Calculated properties

With HSE06 + SOC, we obtain for the GaPSb (Sb fraction 0.625)/InP interface, strained to InP (110) a conduction band offset Ec(second layer) − Ec(first layer) of -0.390 eV, a valence band offset Ev(first layer) − Ev(second layer) of 0.835 eV, a theoretical Eg(first layer) of 0.940 eV and a theoretical Eg(second layer) of 1.38 eV.
Calculations on the In0.25Ga0.75As0.25Sb0.75/AlAsSb (Sb fraction 0.5) interface, strained to InAs (001) with HSE06 + SOC yield a conduction band offset Ec(second layer) − Ec(first layer) of 0.458 eV, a valence band offset Ev(first layer) − Ev(second layer) of 0.548 eV, a theoretical Eg(first layer) of 0.347 eV and a theoretical Eg(second layer) of 1.35 eV.
Calculations on the ZnCdSe (Zn fraction 0.125)/MgSeTe (Te fraction 0.25) interface, strained to Zn0.125Cd0.875Se (001) with HSE06 + SOC yield a conduction band offset Ec(second layer) − Ec(first layer) of 1.22 eV, a valence band offset Ev(first layer) − Ev(second layer) of 0.272 eV, a theoretical Eg(first layer) of 1.45 eV and a theoretical Eg(second layer) of 2.94 eV.
Calculations on the InGaAs (In fraction 0.4375)/AlAsSb (Sb fraction 0.375) interface, strained to In0.375Al0.625As (001) with HSE06 + SOC yield a conduction band offset Ec(second layer) − Ec(first layer) of 0.749 eV, a valence band offset Ev(first layer) − Ev(second layer) of 0.0870 eV, a theoretical Eg(first layer) of 0.719 eV and a theoretical Eg(second layer) of 1.55 eV.
Calculations on the InGaAs (In fraction 0.75)/Al0.9375Ga0.0625As0.3125Sb0.6875 interface, strained to AlAs0.25Sb0.75 (001) with HSE06 + SOC yield a conduction band offset Ec(second layer) − Ec(first layer) of 1.22 eV, a valence band offset Ev(first layer) − Ev(second layer) of -0.0873 eV, a theoretical Eg(first layer) of 0.319 eV and a theoretical Eg(second layer) of 1.46 eV.
Calculations on K0.5Ag0.5NbO3/CaSnO3 on KTaO3(001) with a dielectric-dependent hybrid + SOC (remark: this method failed a lab check: barrier for electrons) yield a conduction band offset Ec(second layer) − Ec(first layer) of 1.05 eV.
With HSE06 + SOC, we obtain for the In0.5Al0.3125Ga0.1875As/In0.9375Al0.0625As0.9375Sb0.0625 interface, strained to InP (001) a conduction band offset Ec(second layer) − Ec(first layer) of -0.395 eV, a valence band offset Ev(first layer) − Ev(second layer) of -0.372 eV, a theoretical Eg(first layer) of 1.11 eV and a theoretical Eg(second layer) of 0.348 eV.
Calculations on the ZnCdSe (Zn fraction 0.1875)/MgSe interface, strained to Zn0.125Cd0.875Se (001) with HSE06 + SOC yield a conduction band offset Ec(second layer) − Ec(first layer) of 1.20 eV, a valence band offset Ev(first layer) − Ev(second layer) of 0.743 eV, a theoretical Eg(first layer) of 1.48 eV and a theoretical Eg(second layer) of 3.42 eV.
With HSE06 + SOC, we obtain for the AlGaN (Al fraction 0.8125)/InGaN (In fraction 0.125) interface, strained to GaN (0001) a conduction band offset Ec(second layer) − Ec(first layer) of -1.36 eV, a theoretical Eg(first layer) of 4.67 eV and a theoretical Eg(second layer) of 2.75 eV.
Calculations on Hg0.6875Zn0.3125S0.0625Te0.9375/Hg0.5625Mg0.4375Te on CdTe(001) with HSE06 + SOC yield a conduction band offset Ec(second layer) − Ec(first layer) of 0.467 eV, a valence band offset Ev(first layer) − Ev(second layer) of 0.358 eV, a theoretical Eg(first layer) of 0.143 eV and a theoretical Eg(second layer) of 0.968 eV.
Calculations on the InAsSb (Sb fraction 0.125)/AlSb interface, strained to In0.75Al0.25As (001) with HSE06 + SOC yield a conduction band offset Ec(second layer) − Ec(first layer) of 1.20 eV, a valence band offset Ev(first layer) − Ev(second layer) of -0.0987 eV, a theoretical Eg(first layer) of 0.139 eV and a theoretical Eg(second layer) of 1.24 eV.
With HSE06 + SOC, we obtain for the In0.6875Al0.25Ga0.0625As/Al0.25Ga0.75As0.0625Sb0.9375 interface, strained to InP (001) a conduction band offset Ec(second layer) − Ec(first layer) of 0.747 eV, a valence band offset Ev(first layer) − Ev(second layer) of -0.802 eV, a theoretical Eg(first layer) of 0.911 eV and a theoretical Eg(second layer) of 0.857 eV.
Calculations on the SiGe (Ge fraction 0.625)/GeSn (Sn fraction 0.09375) interface, strained to Si0.25Ge0.75 (110) with HSE06 + SOC yield a conduction band offset Ec(second layer) − Ec(first layer) of -0.149 eV, a valence band offset Ev(first layer) − Ev(second layer) of -0.558 eV, a theoretical Eg(first layer) of 0.962 eV and a theoretical Eg(second layer) of 0.255 eV.
With HSE06 + SOC, we obtain for the InAsP (P fraction 0.6875)/InAlP (In fraction 0.6875) interface, strained to In0.6875Al0.3125P (001) a conduction band offset Ec(second layer) − Ec(first layer) of 0.590 eV, a valence band offset Ev(first layer) − Ev(second layer) of 0.469 eV, a theoretical Eg(first layer) of 1.04 eV and a theoretical Eg(second layer) of 2.10 eV.
With HSE06 + SOC, we obtain for In0.5Al0.1875Ga0.3125As/In0.5Al0.25Ga0.25As on InP(001) a conduction band offset Ec(second layer) − Ec(first layer) of 0.0500 eV, a valence band offset Ev(first layer) − Ev(second layer) of 0.0323 eV, a theoretical Eg(first layer) of 0.931 eV and a theoretical Eg(second layer) of 1.01 eV.
With HSE06 + SOC, we obtain for the InGaAs (In fraction 0.5625)/Al0.3125Ga0.6875As0.4375Sb0.5625 interface, strained to InP (001) a conduction band offset Ec(second layer) − Ec(first layer) of 0.837 eV, a valence band offset Ev(first layer) − Ev(second layer) of -0.310 eV, a theoretical Eg(first layer) of 0.601 eV and a theoretical Eg(second layer) of 1.13 eV.
Calculations on In0.3125Al0.6875As0.5Sb0.5/InP on InP(001) with HSE06 + SOC yield a conduction band offset Ec(second layer) − Ec(first layer) of -0.719 eV, a valence band offset Ev(first layer) − Ev(second layer) of 0.710 eV, a theoretical Eg(first layer) of 1.39 eV and a theoretical Eg(second layer) of 1.38 eV.
Calculations on the In0.375Ga0.625As0.875Sb0.125/In0.25Al0.75As0.5Sb0.5 interface, strained to In0.25Al0.75As0.5Sb0.5 (001) with HSE06 + SOC yield a conduction band offset Ec(second layer) − Ec(first layer) of 1.05 eV and a theoretical Eg(second layer) of 1.53 eV.
With HSE06 + SOC, we obtain for the SiGe (Ge fraction 0.0625)/SiGe (Ge fraction 0.75) interface, strained to Si0.625Ge0.375 (001) a conduction band offset Ec(second layer) − Ec(first layer) of 0.461 eV, a valence band offset Ev(first layer) − Ev(second layer) of -0.563 eV, a theoretical Eg(first layer) of 0.892 eV and a theoretical Eg(second layer) of 0.790 eV.
Calculations on the SiGe (Ge fraction 0.21875)/Si0.5Ge0.4375Sn0.0625 interface, strained to Si0.75Ge0.25 (001) with HSE06 + SOC yield a conduction band offset Ec(second layer) − Ec(first layer) of 0.108 eV, a valence band offset Ev(first layer) − Ev(second layer) of -0.413 eV, a theoretical Eg(first layer) of 1.02 eV and a theoretical Eg(second layer) of 0.719 eV.
With HSE06 + SOC, we obtain for In0.4375Al0.5625As0.25P0.75/In0.25Al0.75As0.25P0.75 on In0.125Ga0.875As(001) a conduction band offset Ec(second layer) − Ec(first layer) of -0.159 eV, a valence band offset Ev(first layer) − Ev(second layer) of 0.00553 eV, a theoretical Eg(first layer) of 2.05 eV and a theoretical Eg(second layer) of 1.90 eV.
With HSE06 + SOC, we obtain for the InGaAs (In fraction 0.9375)/In0.25Al0.75As0.25Sb0.75 interface, strained to In0.625Al0.375As (001) a conduction band offset Ec(second layer) − Ec(first layer) of 1.18 eV, a valence band offset Ev(first layer) − Ev(second layer) of -0.296 eV, a theoretical Eg(first layer) of 0.341 eV and a theoretical Eg(second layer) of 1.23 eV.
Calculations on In0.375Ga0.625As0.75P0.25/In0.375Al0.3125Ga0.3125P on GaAs0.8125P0.1875(001) with HSE06 + SOC yield a conduction band offset Ec(second layer) − Ec(first layer) of 0.329 eV, a valence band offset Ev(first layer) − Ev(second layer) of 0.721 eV, a theoretical Eg(first layer) of 1.12 eV and a theoretical Eg(second layer) of 2.17 eV.
Calculations on the InGaAs (In fraction 0.125)/In0.5625Al0.125Ga0.3125P interface, strained to In0.125Ga0.875As (001) with HSE06 + SOC yield a conduction band offset Ec(second layer) − Ec(first layer) of 0.367 eV, a valence band offset Ev(first layer) − Ev(second layer) of 0.535 eV, a theoretical Eg(first layer) of 1.05 eV and a theoretical Eg(second layer) of 1.95 eV.
Calculations on the InGaAs (In fraction 0.1875)/AlGaAs (Al fraction 0.4375) interface, strained to GaAs (001) with HSE06 + SOC yield a conduction band offset Ec(second layer) − Ec(first layer) of 0.552 eV, a valence band offset Ev(first layer) − Ev(second layer) of 0.329 eV, a theoretical Eg(first layer) of 1.03 eV and a theoretical Eg(second layer) of 1.92 eV.
Calculations on InAs/Al0.6875Ga0.3125As0.3125Sb0.6875 on InP(001) with HSE06 + SOC yield a conduction band offset Ec(second layer) − Ec(first layer) of 1.14 eV, a valence band offset Ev(first layer) − Ev(second layer) of -0.168 eV, a theoretical Eg(first layer) of 0.319 eV and a theoretical Eg(second layer) of 1.29 eV.
Calculations on the GaSb/InAlAs (In fraction 0.25) interface, strained to In0.5625Ga0.4375As (001) with HSE06 + SOC yield a conduction band offset Ec(second layer) − Ec(first layer) of -0.0984 eV, a valence band offset Ev(first layer) − Ev(second layer) of 1.18 eV, a theoretical Eg(first layer) of 0.655 eV and a theoretical Eg(second layer) of 1.74 eV.
With HSE06 + SOC, we obtain for the In0.5625Al0.0625Ga0.375As/In0.1875Al0.8125As0.875Sb0.125 interface, strained to InP (001) a conduction band offset Ec(second layer) − Ec(first layer) of 0.798 eV, a valence band offset Ev(first layer) − Ev(second layer) of 0.188 eV, a theoretical Eg(first layer) of 0.691 eV and a theoretical Eg(second layer) of 1.68 eV.
Calculations on the In0.0625Ga0.9375As0.6875P0.3125/InAlP (In fraction 0.1875) interface, strained to GaAs (001) with HSE06 + SOC yield a conduction band offset Ec(second layer) − Ec(first layer) of -0.207 eV, a valence band offset Ev(first layer) − Ev(second layer) of 0.771 eV, a theoretical Eg(first layer) of 1.47 eV and a theoretical Eg(second layer) of 2.04 eV.
Calculations on Al0.9375Ga0.0625N/AlN on AlN(0001) with HSE06 + SOC yield a conduction band offset Ec(second layer) − Ec(first layer) of 0.151 eV, a theoretical Eg(first layer) of 5.47 eV and a theoretical Eg(second layer) of 5.64 eV.
With a dielectric-dependent hybrid + SOC, we obtain for the β-Al0.75In0.25GaO3/β-(Al0.25Ga0.75)2O3 interface, strained to β-(Al0.25Ga0.75)2O3 (001) a conduction band offset Ec(second layer) − Ec(first layer) of -0.0133 eV, a theoretical Eg(first layer) of 5.58 eV and a theoretical Eg(second layer) of 5.55 eV.
With a dielectric-dependent hybrid + SOC, we obtain for the CaSnO3/PbTiO3 interface, strained to Y0.5Bi0.5ScO3 (001) (remark: this method failed a lab check: barrier for electrons) a conduction band offset Ec(second layer) − Ec(first layer) of -0.595 eV.